Calculations on v_Al⁰ in NaTl2AlF6 (space group Fm-3m, #225) (40 atoms/cell) with LDA yield a net spin magnetisation per cell of 1 μ_B and a highest spin magnetic moment among all atomic sites of 0.473 μ_B.

Calculations on LaYMg5Cd (space group P4/mmm, #123) with PBEsol yield a bulk modulus of 43 GPa.

Calculations on CuAg3Sb4 (space group Cm, #8) with PET-OMat-S (machine-learned potential) yield a highest Gamma-point phonon wavenumber of the calculated cell of 175.0 cm^-1.

With PBEsol, we obtain for BaSn2O3 (space group C2/c, #15) a hole conductivity effective mass (directional harmonic mean) of 0.726 mₑ, a Hill shear modulus of 18.22 GPa, an isotropic Young's modulus in the Voigt–Reuss–Hill (VRH) scheme of 47.98 GPa, a Voigt-Reuss-Hill Poisson ratio ν_VRH of 0.317 and a polycrystalline P-wave velocity of 3.431 km/s.

Calculations on RhIn2S4 (space group Imma) with r²SCAN yield a lattice parameter along the a axis of 7.456 Å, a b-axis length of 7.724 Å and a cell parameter along the c axis of 10.35 Å.

Calculations on N substituting for C in Ge6Si3C (space group I-4m2) (1 in 5) with LDA (remark: doubtful: it includes the strain energy of another functional's geometry) yield a substitutional energy of -1.3 eV.

Calculations on Ti2W (space group P2_1/m, #11) with r²SCAN yield a formation enthalpy of 0.0 eV/atom.

Calculations on a neutral Li vacancy in LiCd2GaS4 (space group I-42m) (32-atom cell, from the pure elements) with GAM yield a defect formation enthalpy ΔH_f of 3.4 eV.

With HLE16, we obtain for a neutral Au interstitial in RbAuI4O12 (space group P1) (36-atom cell) a net spin magnetisation per cell of 1 μ_B and a highest spin magnetic moment among all atomic sites of 0.409 μ_B.

Calculations on Ca2SnBiO6 (space group R3, #146) with r²SCAN yield a near-Fermi-level density of states (DOS, window half-width ≈ 0.4 eV) of 0.208 states/eV per atom.

Calculations on a (010) slab of Ca2AlNbO6 (space group P2_1/c, #14) (10.8 Å thick film) with HISS yield a theoretical band gap of 5.2 eV.

With PET-MAD-S 1.6 (machine-learned potential), we obtain for a (010) slab of WRh5 (space group Amm2, #38) (4.1 Å thick film) a surface energy per unit area of 2.8 J/m2.

With r2SCAN+SOC, we obtain for a (110) slab of Sc4RhGa3 (space group P4/mmm, #123) (7.0 Å thick film) (remark: doubtful: it includes the strain energy of another functional's geometry) a surface energy per unit area of 1.4 J/m2.

With HSE06, we obtain for Br substituting for O (3-fold site) in HfNb3O6 (space group R-3) (1 in 24) a theoretical largest energy gap near the Fermi level of 0.934 eV, a theoretical energy gap between occupied and unoccupied states of 0.934 eV, a net spin magnetisation per cell of 1 μ_B and a highest spin magnetic moment among all atomic sites of 0.354 μ_B.

Calculations on PtSeTe (space group P2_1/m, #11) with PBEsol yield a cell volume per atom of 22 Å^3/atom.

With PBEsol, we obtain for a (010) slab of MoRhP (space group Pnma, #62) (5.8 Å thick film) a work function φ of 4.8 eV.